Computed values

Within r2SCAN+rVV10, polar orthorhombic (Pca21) HfO2 with Ce on 12.5% of the cation sites ((001) film at 0% biaxial strain, one quasi-random Hf28Ce4O64 cell, uniform polarization reversal with the polar and spacer layers swapping roles) is found to have a VTS per cation of 34.11 Å3 and a theoretical energy band gap (at the transition state) of 2.56 eV. the oxygen vacancy with an added hydrogen atom near the interface of amorphous SiO₂ deposited on monolayer MoS₂ (1.8 Å into the amorphous SiO2 from interface 1) was studied in r2SCAN+rVV10 (remark: one site in one model; this method missed its lab check), where its Si-H bond length, charge state +1 equals 1.471 angstrom, its harmonic-approximation Si-H stretch wavenumber ν̃ at q = +1 equals 2282 cm⁻¹, its anharmonic Si–H stretching frequency, charge state +1 equals 2216 cm⁻¹, its harmonic Si–deuterium stretch wavenumber, q = +1 equals 1642 cm⁻¹ and its anharmonic Si–D stretching-mode wavenumber (q = +1) equals 1608 cm⁻¹. The Fe_Ga-V_Ga complex in GaN (net spin 2 μB at charge 0 and 3 μB at charge -1) was studied in HISS (remark: the spin is unsure; may be a broken-symmetry spin state; such values missed their lab check), where its relaxation energy in charge state 0, from the equilibrium geometry of charge state -1 equals 0.69 eV, its Huang–Rhys factor for lattice relaxation after the charge-state change -1 → 0, evaluated in charge state 0 equals 16, its effective phonon energy ħΩ in charge state 0, along the 0/-1 configuration coordinate equals 37 meV, its relaxation energy in charge state -1, from the equilibrium geometry of charge state 0 equals 0.72 eV, its Huang–Rhys factor for lattice relaxation after the charge-state change 0 → -1, evaluated in charge state -1 equals 16 and its effective phonon energy ħΩ in charge state -1, along the 0/-1 configuration coordinate equals 40 meV. gaseous HfCl2(NEt2) (name: dichloro(diethylamido)hafnium) was studied in G0W0@ωB97X-D3(BJ)//ωB97X-D3(BJ) (remark: not checked against measurements), where its ionisation energy of occupied level 7, counted from the highest, degenerate levels grouped equals 12.5 eV, its ionisation energy of occupied level 8, counted from the highest, degenerate levels grouped equals 12.7 eV, its ionisation energy of occupied level 9, counted from the highest, degenerate levels grouped equals 13.1 eV, its ionisation energy of occupied level 10, counted from the highest, degenerate levels grouped equals 13.1 eV, its ionisation energy of occupied level 11, counted from the highest, degenerate levels grouped equals 13.6 eV and its ionisation energy of occupied level 12, counted from the highest, degenerate levels grouped equals 14.0 eV. Within HSE, the point defect Ag_Zn in ZnO (in its lowest form at each charge) (remark: a doubtful electronic state; not checked against measurements) is found to have a Fermi level above EV at which the stable charge state changes between 0 and -1, for a hydrostatic volume change of -1.5% of 1.160 eV, a Fermi level above EV at which the stable charge state changes between 0 and -1, for a hydrostatic volume change of +1.5% of 1.149 eV, a CTL (0/-1) referenced to the valence band edge, +2% in-plane biaxial strain on (001) of 1.248 eV and an ε(0/-1) − E_VBM for the lowest-energy orientation under [100] uniaxial stress at -1% strain of 1.132 eV. scission of the hafnium–oxygen bond of Hf(OH)₃-OZr(OH)₃, a cluster model of doped or mixed HfO₂, by H₃PO₄ in water (3 further explicit waters, etchant at 1 mol/L, an alternative to the lowest path found, a path on which the metal first binds the new group) was studied in ωB97M-V/SMD//B3LYP-D4 (remark: this method missed its lab check; a structure keeps a stray imaginary mode; the metal has fewer neighbors than in many solids, so may react far more easily than its film; the metal may hold too few waters; ωB97M-V's barriers on metals are below measured ones; forms with a further bridge, which can be much lower, were left out), where its Gibbs energy of activation at 25 °C taken as the largest increase from the reactants or any preceding minimum equals 59.0 kJ mol⁻¹. Within r2SCAN+rVV10, a free-standing (010) film of 7 cation layers cut from θ (C2/m) Al2O3 (indexed on a 11.8 × 2.9 × 5.6 Å cell, bare) (remark: not checked against measurements; the k-mesh can miss a band edge) is found to have a mean electron affinity χ of the two faces, referenced to the bulk conduction band minimum of 3.04 eV. gaseous Co(CF3)(CO)3 (name: tricarbonyl(trifluoromethyl)cobalt) was studied in ωB97M-V//ωB97X-D3(BJ) (remark: a ground state's spin is unsure), where its ΔE_relax (cation, neutral geometry → cation geometry) equals -0.58 eV and its E(anion, optimized) − E(anion, neutral geometry) equals -0.70 eV. Within PBE0-D3(BJ)/SMD//B3LYP-D4, the aqueous reaction H2O2 + Ga(OH)2(NHGaCl2(H2O))(H2O) → GaCl2(OOH)(H2O) + Ga(OH)2(NH2)(H2O) (undissociated molecules at 1 mol/L in pure water, no explicit solvent) (remark: checked against only a few measurements) is found to have a reaction Gibbs energy ΔrG at 25 °C of 20.1 kJ mol⁻¹. Within LAK on r2SCAN geometries, an O atom (bonded to 1 Ga and 3 Zn; 3.18 Å from the defect) at an O vacancy (charge 0; the missing O was bonded to 1 Ga and 2 Zn; nearest metals Ga at 1.5 Å, Zn at 1.5 Å, Zn at 2.1 Å, Ga at 3.2 Å and Zn at 3.4 Å) in non-crystalline Ga-Zn oxide of metal composition Ga:Zn = 1:2 (remark: such values missed their lab check; a learned potential made the glass) is found to have a ¹⁷O C_Q of -3.45 MHz. The 14 non-hydroxyl O atoms (those within 4 Å of the defect) at interstitial H (charge +1; as a hydroxyl; nearest metals In at 2.3 Å, In at 2.6 Å, In at 2.7 Å, In at 2.7 Å and Ga at 3.0 Å) in non-crystalline In-Ga oxide of metal composition In:Ga = 2:1 was studied in r²SCAN (remark: not checked against measurements; a learned potential made the glass; without the cell's charged background, about 0.2 eV higher per unit of positive charge), where its mean initial-state chemical shift in O 1s binding energy with respect to the same sites in the defect-free host equals 0.07 eV. Within HSE, the point defect Ir_Nb in ferroelectric LiNbO₃ is found to have a shortest Ir–O bond length, q = +4 of 1.79 angstrom, an Ir dopant offset from the lattice site at q = +4 of 0.21 angstrom, a shortest Ir–O bond length, q = +3 of 1.78 angstrom, an Ir dopant offset from the lattice site at q = +3 of 0.18 angstrom, a shortest Ir–O bond length, q = +2 of 1.81 angstrom and an Ir dopant offset from the lattice site at q = +2 of 0.15 angstrom. I adsorbed on clean Ru(0001), coverage 7.9 nm⁻² (0.76 nm² cell) was studied in r2SCAN+rVV10 (remark: from a provisional projection), where its mean ICOHP of the intact Ru–Ru back bonds before modification, for surface Ru bonded to 1 I of the added atoms equals -1.57 eV and its back-bond strength as mean ICOHP after modification, intact Ru–Ru bonds of surface Ru bonded to 1 added I equals -1.53 eV. An O atom (bonded to 4 In; 3.09 Å from the defect) at an O vacancy (charge 0; the missing O was bonded to 3 In and 1 Ga; nearest metals In at 1.8 Å, In at 2.0 Å, Ga at 2.1 Å, In at 2.7 Å and Ga at 3.7 Å) in amorphous In-Ga oxide (In:Ga = 3:1) was studied in HSE06 on r2SCAN geometries (remark: such values missed their lab check; a learned potential made the glass; it may ionize in a larger cell), where its ¹⁷O C_Q equals -2.90 MHz. Within harmonic transition-state theory on r2SCAN+rVV10//rev-vdW-DF2, the surface reaction Al(Me-amd)(C₂H₅)* ⟶ Al(C₂H₅)* + Me-amd* on an Al-terminated Ni₂Al₃(101̄1) slab (Me-amd: N,N'-dimethylacetamidinate) (remark: the same calculation in rev-vdW-DF2 missed its lab check on barriers; DFT didn't follow the whole path) is found to have a 200 °C forward rate constant, log10(k/s⁻¹) of 1.9, a 300 °C forward rate constant, log10(k/s⁻¹) of 4.0, a 400 °C forward rate constant, log10(k/s⁻¹) of 5.4 and a base-10 logarithm of the per-site reverse rate constant in s⁻¹ at 300 °C and unit coverages of 2.1. Si on Hf's site next to Si on Hf's site in HfSiO4 (space group I41/amd) (charge +2, spin 1, about C1 symmetry) was studied in HSE, where its N↑ − N↓ summed over all Hf atoms equals -0.02 electrons, its N↑ − N↓ summed over all O atoms equals 2.03 electrons and its N↑ − N↓ summed over all Si atoms equals -0.01 electrons. The Sc_Hf-Ta_Hf complex in ferroelectric orthorhombic HfO₂ (charge +1, spin 1/2, about C1 symmetry, nucleus: O with 2 Hf at 2.02 to 2.12 Å and 1 Sc at 2.14 Å, 2.67 Å from the atom with the most spin) was studied in PBEsol on HSE06 geometries (remark: the electron may be partly the host's own), where its Fermi contact hyperfine coupling a_iso of ¹⁷O equals -5.41 MHz, its uniaxial hyperfine constant b of the oxygen-17 nucleus (A∥ = a + 2b) equals -14.5 MHz and its spin-up minus spin-down electron count in the atom's Voronoi cell equals 0.093 electrons. Within harmonic transition-state theory on RPBE//rev-vdW-DF2, the reaction CCN* → CN* + C* on Al/Co-terminated CoAl(110) is found to have a base-10 logarithm of the per-site reverse rate constant in s⁻¹ at 300 °C and unit coverages of -0.4. Within a mean-field microkinetic model on RPBE//rev-vdW-DF2 (worse than guessing on published processes), the CoSi₂ film grown by thermal ALD from successive Co₂(CO)₈, SiHCl₃ and H₂ exposures, in that order, on Si-terminated CoSi₂(111) (doses: 10 Pa for 2 s then 100 Pa for 10 s then 100 Pa for 10 s, with 5 s purges) (remark: this model missed its lab check; growth from the precursor alone may be false; the model has no sink for the precursor's carbon, so any that stays limits growth; no growth of CoSi2; that may be false, as this functional puts deposition too far uphill) is found to have a net growth per cycle (GPC) of Co at 200 °C of 0.0061 atoms/nm² and a net growth per cycle (GPC) of Si at 200 °C of 0.0059 atoms/nm². Within r2SCAN ΔSCF on r2SCAN+rVV10 geometries, an N atom (bonded to 2 C and Zr) of intact adsorbed ZrCp(NMe2)3 on bare Ge(100), with buckled dimers (p(2×2)) (coverage 0.78 per nm²) (remark: its lab check passed, but had no case like this; less sure, as electrons probably drifted into a level that the hole pulls down) is found to have a BE(N 1s) relative to E_vac of the surface prior to adsorption (single-line experimental calibration) of 404.05 eV. The band of the Si-O stretch of O bonded to Hf and Si (mixed with the Si-O stretch of OH bonded to Si; one mode per cell) at the reacting site after the step O-H* + HfCl4 → O-HfCl3* + HCl on 4H-SiC(0001) slab with one OH adsorbed on every first-layer Si atom (1.0 nm² cell) was studied in GGA-PBEsol (remark: not checked against measurements; an idealized termination; the product may have lower forms; rough, from few k-points), where its absolute IR intensity A per cell (E ∥ surface, both directions summed) equals 200 km/mol. Within r2SCAN+rVV10, one Kr atom in amorphous SnO₂ network (at one cell's lowest site, centred 1.86 Å from the nearest atom of the undisturbed glass, closest contact Kr to O 2.63 Å, at rest) (remark: a learned potential made the glass) is found to have a highest harmonic vibrational wavenumber of the guest in the rigid glass of 190 cm⁻¹, a rigid-host harmonic frequency ω of guest mode 2 (in descending order of frequency) of 170 cm⁻¹ and a 3rd highest harmonic vibrational wavenumber of the guest in the rigid glass of 130 cm⁻¹. Al(EtCp)(CH3)2 adsorbed on Al/Ru-terminated RuAl(110) was studied in optB88-vdW//rev-vdW-DF2 (remark: the same calculation in rev-vdW-DF2 missed its lab check on binding energies; an adsorbate's ring lies on the surface, and has nearly left its metal), where its harmonic Gibbs free energy of adsorption at 10 Pa and 200 °C equals -1.32 eV, its harmonic Gibbs free energy of adsorption at 10 Pa and 300 °C equals -0.96 eV and its harmonic Gibbs free energy of adsorption at 10 Pa and 400 °C equals -0.62 eV. Within LAK on r2SCAN geometries, an H atom (neighbours In at 2.02 Å (which has 5 O), Zn at 2.02 Å (3 O), In at 2.09 Å (4 O); nearest O at 2.43 and 2.54 Å) at an O vacancy with one H 2.0 Å away (charge 0; as H on metal; the missing O was bonded to 2 In and 2 Zn; the metals nearest to the vacant site are In at 2.1 Å, In at 2.2 Å, Zn at 2.2 Å, Zn at 2.4 Å and Zn at 3.4 Å) in amorphous multicomponent oxide with In, Ga and Zn cations in a mole ratio of 2:1:1 (remark: not checked against measurements; a learned potential made the glass; it may ionize in a larger cell; this form is never the stable one in HSE06) is found to have a ¹H a_iso of 59.9 MHz, a principal hyperfine parameter Aii of ¹H (smallest in magnitude) of 56.4 MHz, a principal hyperfine parameter Aii of ¹H (second largest in magnitude) of 57.3 MHz and a largest-magnitude eigenvalue of the ¹H hyperfine matrix of 65.9 MHz.